First-principles data

Crystal; Space group; Case; Theory; Result
CdLi2GeBr6; R3; on the lattice of Li2CdSnBr6; r2SCAN; "lowest optical phonon at the zone centre (negative if imaginary) 26.04 cm⁻¹; mean electronic relative permittivity 4.314; long-wavelength refractive index (mean over directions) 2.077; birefringence (extraordinary less ordinary index) 0.022"
Ta3Au; Pm-3n; on the lattice of Hf3Au; PET-OMat-S (machine-learned potential); lowest optical phonon at the zone centre (negative if imaginary) 41.34 cm⁻¹